Simulation summary

Al2O3 in R-3, (11-20) surface, 9.6 Å film by GGA-PBEsol → electron affinity 3.64 eV [measured: Al2O3 (amorphous): electron affinity 3 eV]
monoclinic ordered HfS0.5Se1.5 in Pm, two-dimensional (2D) nanosheet, 2-layer by r2SCAN+D3(BJ) (remark: doubtful) → electron affinity 5.02 eV
zinc-blende Si0.5Ge0.5 (110) surface, 3.9 Å layer with hydrogen surface passivation by PBE+D2 → electron affinity 2.82 eV
Al2S3 in R-3c, (10-11) surface, 5.0 Å film by HSEsol → electron affinity 4.00 eV
ScAlN2, (11-20) film, about 8 Å thick ({110} on the underlying cubic axes), with In for the outermost Al by GGA-PBEsol → electron affinity 3.44 eV
rhombohedral ordered NaLiTe0.5Se0.5 (11-20) surface in R3m, t_film = 4.7 Å by GGA-PBEsol → electron affinity 2.01 eV
ordered In0.5Ga0.5N, (010) slab, thickness: approx. 12 Å, indexing: ordered cell, substitution: Sc for outermost In by DFT-LDA → electron affinity 2.78 eV
monoclinic Al2As2InP (010) surface in Cm, t_film = 6.1 Å by PBE+D4 → electron affinity 4.79 eV